DFT results

At the DFT-r2SCAN level, WZr2Hf2C5 in P6_3/mmc, #194 shows a B0 of 267 GPa. At the DFT-r2SCAN level, the (01-11) surface of Ni2Si in P-3m1, #164 (spin polarization neglected) shows a surface energy γ of 1.7 J m-2. At the DFT-r2SCAN level, Nb3Sc2Si4 in Pnma, #62 shows an average volume per atom of 17 Å^3/atom. According to DFT-r2SCAN, Ga2Ni12MnSb in I4/mmm, #139 has a net spin moment of 0.5 μ_B/atom. At the DFT-r2SCAN level, MgBiSbO6 in P4_2nm, #102 shows a mass density of 6.96 g cm⁻³, an energy above the lowest-energy combination of other phases of 13 meV per atom and a cohesive energy per atom of 4.29 eV atom⁻¹. At the DFT-r2SCAN level, Ru2ScSi2 in I4/mmm, #139 shows a B0 of 175 GPa. At the DFT-r2SCAN level, the (311) surface of ordered Mg0.5Hg0.5As2 in F222, #22 (remark: may be polar) shows a surface energy γ of 0.5 J m-2. At the DFT-r2SCAN level, GaFe2 in I4/mmm, #139 shows a B0 of 158 GPa. At the DFT-r2SCAN level, AlCuLi in P-3m1, #164 shows a mass density of 4.15 g cm⁻³, an energy above the lowest-energy combination of other phases of 6 meV per atom, a cohesive energy per atom of 3.25 eV atom⁻¹ and a density of states at the Fermi energy of 0.18 per eV per atom. According to HSEsol, ordered Hg0.75Zn0.25Se in I-42m, #121 has a theoretical minimum direct band gap of 0.31 eV, a theoretical energy gap including spin-orbit interaction of 0.19 eV, a mass density of 7.64 g cm⁻³ and an energy above the lowest-energy combination of other phases of 6 meV per atom. According to r2SCAN+rVV10, the (01-12) surface of CsZr2As3O12 in R-3c, #167 has a semilocal electron affinity χ = E_vac − EC of 2.45 eV and a semilocal ionization energy of 7.82 eV. According to DFT-r2SCAN, Co4Sc3Cr2V3O16 in P2 has an energy above the lowest-energy combination of other phases of 39 meV per atom. According to DFT-HSE06, Cd2S2O4 in I-42d, #122 has an average volume per atom of 18 Å^3/atom. According to DFT-r2SCAN, Os4Mn3Si in Im-3m, #229 has a mass density of 15.03 g cm⁻³, an energy above the lowest-energy combination of other phases of 6 meV per atom, a cohesive energy per atom of 6.02 eV atom⁻¹ and a density of states at the Fermi energy of 0.33 per eV per atom. At the DFT-r2SCAN level, MgAl2Si2O8 in Cmce shows an average volume per atom of 9 Å^3/atom. In experiments on GaN (P63mc), the cohesive energy is 4.48 eV per atom (printed per chemical bond, four bonds per atom pair). In experiments on GaN (hexagonal, P63mc), the density is 6.07 g/cm³. At the DFT-r2SCAN level, GaN in P4_2/mnm, #136 shows a mass density of 5.84 g cm⁻³, an energy above the lowest-energy combination of other phases of 56 meV per atom and a cohesive energy per atom of 4.41 eV atom⁻¹.